Q: What does r2SCAN+rVV10 give for GeSnS3Te (P3m1) (-1% biaxial strain in the (0001) plane)?
A: The density of states within about 0.2 eV of the Fermi level is 0.293 states/eV per atom.

Task: estimate the WC+SOC result for cubic RhNa2 (No. 225).
Answer: density of states within about 0.2 eV of the Fermi level 2.034 states/eV per atom, mean Fermi velocity 1.015 10⁵ m/s and largest spin moment on one atom 0.591 μB

Q: What does DFT (LDA) give for monoclinic Ti3TaSi4 (No. 6)?
A: The density of states within about 0.2 eV of the Fermi level is 0.502 states/eV per atom.

Q: What does DFT-HSE06 give for monoclinic Pt2NbTa (No. 12)?
A: The density of states within about 0.2 eV of the Fermi level is 0.631 states/eV per atom.